{"formula": "BiNbLi2O6", "sg": "R3", "xc": "DFT-PBE", "conduction-band effective mass [m_e]": 0.67}
{"formula": "NbTaO5", "sg": "P2/m", "xc": "GLLB-SC", "remark": "doubtful", "conduction-band effective mass [m_e]": 2.00}
{"formula": "K3As5O9", "sg": "P31m", "xc": "BLYP", "conduction-band effective mass [m_e]": 0.67}
{"formula": "ordered MoS0.25Se1.75", "sg": "P3m1", "case": "ε_biax = -1.5% in the (0001) plane, all other strains zero", "xc": "GFN1-xTB (tight binding)", "remark": "doubtful: it relaxed to a cell whose proportions differ from the given one's by over 8%", "conduction-band effective mass [m_e]": 0.94}